formula; space group; theory; volume [Å³ per atom]
MgPb2HgTe4; P2/m; PET-OMat-S (machine-learned potential); 32